Calculations on Sr substituting for Y in YAgCu (I4mm) (1 in 9) with mBEEF (remark: doubtful: it includes the strain energy of another functional's geometry) yield a ΔE_sub of 1.1 eV.
Experimentally, undoped MgTiO3 (R-3) has a band gap of 3.7 eV (298 K). Calculations on Te_Mg in geikielite (magnesium titanate) (1 out of 8) with LDA yield a calculated largest energy gap near the Fermi level of 2.250 eV and a calculated energy gap between occupied and unoccupied states of 0.032 eV.
Calculations on a (10-10) film of Sc2InN (about 14 Å thick (on the ordered crystal's own axes), with Al for the outermost In) with r2SCAN yield a near-Fermi-level density of states (DOS, window half-width ≈ 0.2 eV) of 0.620 states/eV per atom.
With WC, we obtain for trigonal Ni3CaSr (11-20) (No. 156) (8.0 Å thick film) a calculated band-gap energy of 0.0 eV.
Calculations on Zn_Al (next to 4 P) in orthorhombic Al4NP3 (No. 38) (1 out of 24) with BLYP (remark: doubtful: it includes the strain energy of another functional's geometry) yield a ΔE_sub of 2.0 eV.
Calculations on a neutral Ga vacancy (site 3 of 6) in Ga6P3As2Sb (Pm) (24-atom cell, from the pure elements) with PBEsol yield a formation enthalpy of 2.7 eV.
Calculations on monoclinic VTi3GeSi7 (No. 3) with r2SCAN yield a cell length a of 4.756 Å, a lattice parameter b of 8.207 Å and a cell length c of 4.863 Å.
Calculations on V_Ca^0 (14-fold site) in orthorhombic Ga2InCa5 (No. 69) (pure-element reservoirs, 32-atom supercell) with LDA (remark: doubtful: it includes the strain energy of another functional's geometry) yield a formation enthalpy of 1.7 eV.
With TM, we obtain for monoclinic ZnCaAs (010) (No. 12) (6.3 Å thick film) an ionization potential of 3.5 eV.
With PBEsol, we obtain for tetragonal HgCuAgSiS4 (100) (No. 82) (13.8 Å thick film) a surface energy γ of 0.7 J/m^2.
With HISS+SOC, we obtain for cubic In2RhIr (110) (No. 225) (11.3 Å thick film) (remark: doubtful: it includes the strain energy of another functional's geometry) a surface energy γ of 1.3 J/m^2.
With r2SCAN, we obtain for cubic AlCuIrMg (No. 216) a cell length a of 6.057 Å.
With HSE06, we obtain for ScVB4 (P6/mmm) a near-Fermi-level density of states (DOS, window half-width ≈ 0.2 eV) of 0.176 states/eV per atom.
Calculations on the (11-20) surface of Ni3Ga2Al (P-3m1) (8.1 Å film) with MVS yield a near-Fermi-level density of states (DOS, window half-width ≈ 0.2 eV) of 0.510 states/eV per atom.
With SOGGA, we obtain for tetragonal Pt3RhNb4 (110) (No. 123) (9.9 Å thick film) (remark: doubtful: it includes the strain energy of another functional's geometry) a surface energy γ of 2.9 J/m^2.
With CAM-B3LYP, we obtain for V_Se^0 in monoclinic Cu2Ba2SSe2 (No. 12) (periodic cell with 28 atoms) a calculated largest energy gap near the Fermi level of 3.687 eV and a calculated energy gap between occupied and unoccupied states of 3.687 eV.
With PBEsol, we obtain for tetragonal Rb2SiH5F (No. 107) an incompressibility of 19 GPa.
With r2SCAN, we obtain for monoclinic Mo2W3Ta2 (No. 12) a near-Fermi-level density of states (DOS, window half-width ≈ 0.4 eV) of 0.514 states/eV per atom.
With PBEsol, we obtain for I_i^0 in rhombohedral Ca2AsI (No. 166) (periodic cell with 28 atoms) a net spin magnetic moment per cell of 1 μ_B and a max. atomic spin moment m_s of 0.424 μ_B.
Experimentally, bulk Ag2Se (β) has a band gap of 0.07 eV. Calculations on orthorhombic silver selenide (100) (No. 62) (10.5 Å thick film) with HISS (remark: doubtful: the cells may differ in a second way, such as a distortion that only some of them made, so their differences needn't come from the stated change) yield a calculated band-gap energy of 1.5 eV.
Calculations on CoIrSb2P2 (Pc) with PBEsol yield a conduction-band effective mass of 0.53 m_e.
In experiments on Al2O3 (phase not stated), the electron affinity is 1.92 eV. Calculations on monoclinic alumina (010) (No. 15) (11.5 Å thick film) with PBEsol yield an electron affinity (EA) of 3.6 eV.
With HSE06, we obtain for Ag substituting for Cu in LaCu2Al3 (P6/mmm) (1 in 18) a near-Fermi-level density of states (DOS, window half-width ≈ 0.4 eV) of 0.243 states/eV per atom.
With r2SCAN+rVV10, we obtain for Ir_Fe in L12 Pd3Fe (1 out of 8) (remark: doubtful: it includes the strain energy of another functional's geometry) a ΔE_sub of 1.4 eV.
With HSE06, we obtain for tetragonal Pd3Rh (100) (No. 139) (5.8 Å thick film) a near-Fermi-level density of states (DOS, window half-width ≈ 0.2 eV) of 0.398 states/eV per atom, a spin polarisation near the Fermi level of -32.56 % and a max. atomic spin moment m_s of 1.602 μ_B.
With r2SCAN+rVV10, we obtain for orthorhombic PbBa2F6 (001) (No. 71) (6.4 Å thick film) an ionization potential of 5.3 eV.
Calculations on In4AlGaAs4Sb2 (C2/m) with PET-OMAD-S (machine-learned potential) yield a volume of 23 Å³/atom.
With LDA, we obtain for Cs3Cl2Br (P-3m1) a calculated smallest valence-to-conduction band gap at the same k-point of 4.105 eV.
With HSE06, we obtain for Pt_Cu in cubic Cu4YMg (No. 216) (1 out of 16) a ΔE_sub of -1.6 eV.
Calculations on Nb_Ta^0 in monoclinic Nb3Ta2C4 (No. 12) (pure-element reservoirs, 27-atom supercell) with PBEsol yield a formation enthalpy of 0.0 eV.
Calculations on Co_Ta in MAX-phase GaTa2C (1 out of 16) with HSE06 yield a ΔE_sub of 3.0 eV.
With PET-OMAD-S+D3(BJ) (machine-learned potential), we obtain for P substituting for Te in NiAs-type MgTe (P63/mmc) (1 in 24) a ΔE_sub of 1.2 eV.